Within r²SCAN, Zr₁₂TiIn₃ (P4/mmm) is found to have a 400–700 nm absorption cross section per volume of a sphere in water in the small-particle limit of 15 μm²/μm³ and a 700–1350 nm absorption cross section per volume of a sphere in water in the small-particle limit of 4.2 μm²/μm³.
Zr₄RuPd (Cmmm) was studied in r²SCAN, where its 400–700 nm absorption cross section per volume of a sphere in water in the small-particle limit equals 12 μm²/μm³ and its 700–1350 nm absorption cross section per volume of a sphere in water in the small-particle limit equals 4.4 μm²/μm³.
Within r²SCAN, L12 Mn₃Ir (Pm3̄m) is found to have a 400–700 nm absorption cross section per volume of a sphere in water in the small-particle limit of 11 μm²/μm³ and a 700–1350 nm absorption cross section per volume of a sphere in water in the small-particle limit of 3.3 μm²/μm³.
Ba₃Mg₂Au₄Zn₂ (P3̄m1) was studied in r²SCAN, where its 400–700 nm absorption cross section per volume of a sphere in water in the small-particle limit equals 29 μm²/μm³ and its 700–1350 nm absorption cross section per volume of a sphere in water in the small-particle limit equals 5.6 μm²/μm³.
Zr2NiPd3Al2 (P3m1) was studied in r²SCAN, where its 400–700 nm absorption cross section per volume of a sphere in water in the small-particle limit equals 12 μm²/μm³ and its 700–1350 nm absorption cross section per volume of a sphere in water in the small-particle limit equals 8.5 μm²/μm³.
Within r²SCAN, LaNiSn (Pnma) is found to have a 400–700 nm absorption cross section per volume of a sphere in water in the small-particle limit of 13 μm²/μm³ and a 700–1350 nm absorption cross section per volume of a sphere in water in the small-particle limit of 6.0 μm²/μm³.
L10 PdZn was studied in r²SCAN, where its 400–700 nm absorption cross section per volume of a sphere in water in the small-particle limit equals 28 μm²/μm³ and its 700–1350 nm absorption cross section per volume of a sphere in water in the small-particle limit equals 4.1 μm²/μm³.
Ti5RuRh4 (P4/mmm) was studied in r²SCAN, where its 400–700 nm absorption cross section per volume of a sphere in water in the small-particle limit equals 9.2 μm²/μm³ and its 700–1350 nm absorption cross section per volume of a sphere in water in the small-particle limit equals 7.2 μm²/μm³.
Within r²SCAN, SrAu₅Sb₂ (Immm) is found to have a 400–700 nm absorption cross section per volume of a sphere in water in the small-particle limit of 18 μm²/μm³ and a 700–1350 nm absorption cross section per volume of a sphere in water in the small-particle limit of 6.3 μm²/μm³.
YFe₄B (P6/mmm) was studied in r²SCAN, where its 400–700 nm absorption cross section per volume of a sphere in water in the small-particle limit equals 15 μm²/μm³ and its 700–1350 nm absorption cross section per volume of a sphere in water in the small-particle limit equals 4.5 μm²/μm³.
Within r²SCAN, BaNiCuSb₂ (I4̄m2) is found to have a 400–700 nm absorption cross section per volume of a sphere in water in the small-particle limit of 21 μm²/μm³ and a 700–1350 nm absorption cross section per volume of a sphere in water in the small-particle limit of 6.7 μm²/μm³.
AgGaAl (I4mm) was studied in r²SCAN, where its 400–700 nm absorption cross section per volume of a sphere in water in the small-particle limit equals 5.6 μm²/μm³ and its 700–1350 nm absorption cross section per volume of a sphere in water in the small-particle limit equals 1.7 μm²/μm³.
Within r²SCAN, Ni₈Si₂Sb (C2/m) is found to have a 400–700 nm absorption cross section per volume of a sphere in water in the small-particle limit of 19 μm²/μm³ and a 700–1350 nm absorption cross section per volume of a sphere in water in the small-particle limit of 5.6 μm²/μm³.
Sr3Cu2Zn9 (Immm) was studied in r²SCAN, where its 400–700 nm absorption cross section per volume of a sphere in water in the small-particle limit equals 24 μm²/μm³ and its 700–1350 nm absorption cross section per volume of a sphere in water in the small-particle limit equals 4.9 μm²/μm³.
CoPd₂Se₆ (C2/m) was studied in r²SCAN+rVV10, where its 400–700 nm absorption cross section per volume of a sphere in water in the small-particle limit equals 14 μm²/μm³ and its 700–1350 nm absorption cross section per volume of a sphere in water in the small-particle limit equals 4.5 μm²/μm³.
Mg₂PtGa₈ (P4/mmm) was studied in r²SCAN, where its 400–700 nm absorption cross section per volume of a sphere in water in the small-particle limit equals 7.1 μm²/μm³ and its 700–1350 nm absorption cross section per volume of a sphere in water in the small-particle limit equals 2.0 μm²/μm³.
BaMgCu2 (R-3m) was studied in r²SCAN, where its 400–700 nm absorption cross section per volume of a sphere in water in the small-particle limit equals 34 μm²/μm³ and its 700–1350 nm absorption cross section per volume of a sphere in water in the small-particle limit equals 6.4 μm²/μm³.
Within r²SCAN, Sc₃ZrIr₄ (R3̄m) is found to have a 400–700 nm absorption cross section per volume of a sphere in water in the small-particle limit of 19 μm²/μm³ and a 700–1350 nm absorption cross section per volume of a sphere in water in the small-particle limit of 5.4 μm²/μm³.
La₂Rh₄CuP₃ (P4̄m2) was studied in r²SCAN, where its 400–700 nm absorption cross section per volume of a sphere in water in the small-particle limit equals 15 μm²/μm³ and its 700–1350 nm absorption cross section per volume of a sphere in water in the small-particle limit equals 5.0 μm²/μm³.
Mg₄WRh₅ (P4/mmm) was studied in r²SCAN, where its 400–700 nm absorption cross section per volume of a sphere in water in the small-particle limit equals 19 μm²/μm³ and its 700–1350 nm absorption cross section per volume of a sphere in water in the small-particle limit equals 5.1 μm²/μm³.
HfZrPd₂ (Pmc2₁) was studied in r²SCAN, where its 400–700 nm absorption cross section per volume of a sphere in water in the small-particle limit equals 18 μm²/μm³ and its 700–1350 nm absorption cross section per volume of a sphere in water in the small-particle limit equals 5.4 μm²/μm³.
Within r²SCAN, Ir₂FeSi (P4/mmm) is found to have a 400–700 nm absorption cross section per volume of a sphere in water in the small-particle limit of 13 μm²/μm³ and a 700–1350 nm absorption cross section per volume of a sphere in water in the small-particle limit of 5.7 μm²/μm³.
Pd₄Au (Immm) was studied in r²SCAN, where its 400–700 nm absorption cross section per volume of a sphere in water in the small-particle limit equals 18 μm²/μm³ and its 700–1350 nm absorption cross section per volume of a sphere in water in the small-particle limit equals 3.3 μm²/μm³.
Sr2Ca2Pd15 (R-3m) was studied in r²SCAN, where its 400–700 nm absorption cross section per volume of a sphere in water in the small-particle limit equals 20 μm²/μm³ and its 700–1350 nm absorption cross section per volume of a sphere in water in the small-particle limit equals 5.5 μm²/μm³.